[AM05+U] BeZn3S4 [I-42m] (remark: doubtful: it includes the strain energy of another functional's geometry): total energy with respect to the P4̄3m structure = -6.66 meV atom⁻¹